Simulation summary

Q: What does r²SCANh give for LaNbO4 (Cmc21)?
A: The electronic permittivity is 4.72, the lowest optical vibration at Γ is 17 cm⁻¹ and the highest vibration at Γ, with the longitudinal shift is 854 cm⁻¹.

Q: What does r2SCAN give for AgCl (P63/mmc)?
A: The electronic permittivity is 3.73, the lowest optical vibration at Γ is 32 cm⁻¹, the highest vibration at Γ, with the longitudinal shift is 195 cm⁻¹ and the mean frequency of the polar vibrations is 93 cm⁻¹.
Experiment gives AgCl (NaCl type, Fm-3m) an electronic permittivity of 4 (infrared reflectivity oscillator fit).

Q: What does r²SCANh give for baddeleyite-type TiO2 (P21/c)?
A: The electronic permittivity is 6.32, the lowest optical vibration at Γ is 135 cm⁻¹ and the highest vibration at Γ, with the longitudinal shift is 874 cm⁻¹.
As measured, TiO2 (rutile, P42/mnm) has an electronic permittivity of 7.37 (weighted mean over directions).

Q: What does r2SCAN give for Na2KPO4 (P-421c)?
A: The electronic permittivity is 2.30, the lowest optical vibration at Γ is 50 cm⁻¹, the highest vibration at Γ, with the longitudinal shift is 1079 cm⁻¹ and the mean frequency of the polar vibrations is 116 cm⁻¹.

Q: What does r²SCANh give for TiCdO3 (R3c)?
A: The electronic permittivity is 5.28, the lowest optical vibration at Γ is 101 cm⁻¹ and the highest vibration at Γ, with the longitudinal shift is 810 cm⁻¹.

Task: estimate the HSE06, on the structure from r²SCAN+U result for Na3CaFe2P3O12 (P-1).
Answer: electronic permittivity 2.74

Q: What does r2SCAN give for SiO2 (Ama2)?
A: The electronic permittivity is 2.11, the lowest optical vibration at Γ is -25 cm⁻¹ and the highest vibration at Γ, with the longitudinal shift is 1269 cm⁻¹.
Measurements on SiO2 (α-quartz, P3121) find an electronic permittivity of 2.4.

Task: estimate the r2SCAN result for BaLa2O4 (Fd-3m).
Answer: electronic permittivity 3.72, lowest optical vibration at Γ 69 cm⁻¹, highest vibration at Γ, with the longitudinal shift 492 cm⁻¹ and mean frequency of the polar vibrations 190 cm⁻¹

Q: What does r2SCAN give for orthorhombic CaF2?
A: The electronic permittivity is 2.33, the lowest optical vibration at Γ is 89 cm⁻¹, the highest vibration at Γ, with the longitudinal shift is 511 cm⁻¹, the lowest polar vibration is 117 cm⁻¹ and the static birefringence is 0.24.
Experiment gives CaF2 (Fm-3m) an electronic permittivity of 2.05.

Q: What does r2SCAN give for Sc4Ti3O12 (R3m)?
A: The electronic permittivity is 4.72, the lowest optical vibration at Γ is 83 cm⁻¹, the highest vibration at Γ, with the longitudinal shift is 888 cm⁻¹ and the mean frequency of the polar vibrations is 192 cm⁻¹.

Q: What does HSE06 give for Sb4B2O9 (Pmmn)?
A: The electronic permittivity is 2.70, the lowest optical vibration at Γ is -22 cm⁻¹ and the highest vibration at Γ, with the longitudinal shift is 1460 cm⁻¹.

Q: What does r2SCAN give for Mg2Si5O12 (C222)?
A: The electronic permittivity is 2.28, the lowest optical vibration at Γ is -57 cm⁻¹ and the highest vibration at Γ, with the longitudinal shift is 1230 cm⁻¹.

Q: What does r2SCAN give for Sn2Cu2SrTe4 (Cm)?
A: The electronic permittivity is 19.20.

Q: What does r2SCAN give for cubic BN?
A: The electronic permittivity is 4.45, the lowest optical vibration at Γ is 1044 cm⁻¹, the highest vibration at Γ, with the longitudinal shift is 1302 cm⁻¹ and the mean frequency of the polar vibrations is 1044 cm⁻¹.
In experiments on it, the electronic permittivity is 4.5 (cubic, 300 K).

Task: estimate the HSE06, on the structure from r²SCAN+U result for FeAl(BO3)2 (R-3).
Answer: electronic permittivity 3.64

Q: What does r²SCAN0 give for Mg2SrO3 (Immm)?
A: The electronic permittivity is 3.04, the lowest optical vibration at Γ is 119 cm⁻¹ and the highest vibration at Γ, with the longitudinal shift is 704 cm⁻¹.

Q: What does B3LYP give for AlMgLi2BTe5 (C2221)?
A: The electronic permittivity is 5.68, the lowest optical vibration at Γ is 43 cm⁻¹ and the highest vibration at Γ, with the longitudinal shift is 501 cm⁻¹.

Q: What does r²SCANh give for Ti2BaO3F4 (C2/m)?
A: The electronic permittivity is 3.52, the lowest optical vibration at Γ is 68 cm⁻¹ and the highest vibration at Γ, with the longitudinal shift is 1002 cm⁻¹.

Task: estimate the r²SCAN+U result for Ti4Cu3Na5O12 (C2/m).
Answer: electronic permittivity 4.76, lowest optical vibration at Γ 68 cm⁻¹, highest vibration at Γ, with the longitudinal shift 773 cm⁻¹, lowest polar vibration 208 cm⁻¹ and static birefringence 1.94

Q: What does r2SCAN give for BAsO3 (Pna21)?
A: The electronic permittivity is 2.66, the lowest optical vibration at Γ is 39 cm⁻¹ and the highest vibration at Γ, with the longitudinal shift is 1462 cm⁻¹.

Q: What does r²SCANh give for TiZnO3 (P21/c)?
A: The electronic permittivity is 5.10, the lowest optical vibration at Γ is 79 cm⁻¹ and the highest vibration at Γ, with the longitudinal shift is 786 cm⁻¹.

Q: What does r²SCANh give for Ti2Bi2O7 (Cc)?
A: The electronic permittivity is 5.89, the lowest optical vibration at Γ is 47 cm⁻¹ and the highest vibration at Γ, with the longitudinal shift is 799 cm⁻¹.

Task: estimate the PBEsol+U result for CaCrP2O7 (Cc).
Answer: electronic permittivity 3.09, lowest optical vibration 65 cm⁻¹, highest vibration at Γ, with the longitudinal shift 1213 cm⁻¹ and polar coupling factor 1/ε∞ − 1/ε0 0.227

Q: What does r2SCAN give for Al2YN3 (Cmc21)?
A: The electronic permittivity is 5.05, the lowest optical vibration at Γ is 151 cm⁻¹, the highest vibration at Γ, with the longitudinal shift is 843 cm⁻¹ and the mean frequency of the polar vibrations is 278 cm⁻¹.